DFT results

hexagonal Ca(OH)Br (calcium hydroxybromide) in P6<sub>3</sub>mc, hexagonal by r²SCAN+rVV10 -> cell volume per atom 17 Å^3/atom
monoclinic B<sub>4</sub>C (tetraboron carbide) in Cm, monoclinic by diffusion Monte Carlo on cohesion (with LDA's fixed nodes) -> E<sub>coh</sub> (DMC) 6.50 eV per atom; vs observed: B4C (R-3m): cohesive energy 3020 kJ/mol, or 6.26 eV per atom
trigonal MgMn<sub>2</sub>P<sub>2</sub> in P-3m1, trigonal by HSE06+D3 -> largest site-resolved magnetic moment 4.05 μ_B, saturation magnetization 0.00 T
orthorhombic K<sub>2</sub>P<sub>3</sub> in Fmmm, orthorhombic by G0W0@r²SCAN -> calculated minimum direct band gap (G0W0+SOC) 1.97 eV, calculated energy difference between the lowest direct and fundamental quasiparticle gaps (G₀W₀ including spin–orbit coupling) 0.00 eV
tetragonal Cs<sub>2</sub>CaCrF<sub>6</sub> in P4/mmm, tetragonal by r²SCAN+U -> cell volume per atom 17 Å^3/atom
monoclinic LuAuSe<sub>2</sub> in C2/m, monoclinic by r²SCAN+rVV10 -> formation energy from the elements -1.2 eV per atom
orthorhombic ZrI<sub>2</sub> (zirconium(II) iodide) in Pmn2<sub>1</sub>, orthorhombic by r²SCAN+D3 -> calculated direct band gap 0.41 eV; vs observed: band gap 0.1 eV (β (WTe2 type), approximate, electrical)
HfTc2Sb in Fm-3m, temperature: 1200 by PET-MAD -> mean linear thermal expansion coefficient from 300 to 1200 K by molecular dynamics with a universal interatomic potential 10.0 ×10⁻⁶ K⁻¹, thermal expansion anisotropy (max − min over the cell axes) from 300 K to 1200 K in MD with a universal interatomic potential 0.0 ×10⁻⁶ K⁻¹
hexagonal ScMgGa in P-62m, hexagonal by DFT-r2SCAN -> bulk elastic modulus 70 GPa
hexagonal Mn<sub>4</sub>Bi<sub>3</sub>Sb in P-6m2, hexagonal, transition: Curie by PBE force theorem -> force-theorem Weiss temperature 673 K, force-theorem magnon bandwidth 130 meV, spin-wave stiffness constant (magnetic force theorem) 548 meV Å²
Rb3CuCl5 in C2/c by DFT-HSE06 -> Heyd–Scuseria–Ernzerhof (HSE06) energy gap E<sub>g</sub> 1.89 eV
tetragonal Li<sub>2</sub>BaAs<sub>2</sub> in P4/mmm, tetragonal by HSEsol -> calculated band gap 0.0 eV
cubic Cs<sub>2</sub>NaGaH<sub>6</sub> in Fm-3m, cubic by DFT-r2SCAN -> net spin moment 0.0 μB per atom
orthorhombic La<sub>2</sub>RhO<sub>4</sub> in Cmce, orthorhombic by DFT-r2SCAN -> calculated direct band gap 0.57 eV
ilmenite-type magnesium titanium trioxide by DFT-HSE06 -> calculated direct band gap 5.40 eV, crystal density 3.92 g/cc, energy relative to competing phases -9 meV per atom; vs observed: band gap 3.7 eV (geikielite), density 3.85 g/cm³ (hexagonal, 298 K)
tetragonal Ba<sub>3</sub>Sr<sub>2</sub>Fe<sub>3</sub>O<sub>10</sub>(O<sub>2</sub>) in P4/mmm, tetragonal by r²SCAN+U -> crystal density 5.83 g/cc, energy relative to competing phases 31 meV per atom, density of states at the Fermi level 0.08 per eV per atom